Computed values

1. bixbyite yttria, N–N defect pair (N$_{O}$–N$_{O}$), charge +3, spin 1/2, about C1 symmetry, nucleus: Y with 4 O at 2.15 to 2.19 Å and 2 N at 2.42 Å, 2.42 Å from the atom with the most spin: DD-PBE0 on HSE06 geometries (remark: the isotropic part lacks core polarization) isotropic hyperfine constant a of yttrium-89 9.44 MHz, ⁸⁹Y dipolar hyperfine coupling constant T (A∥ = A$_{iso}$ + 2T) -4.63 MHz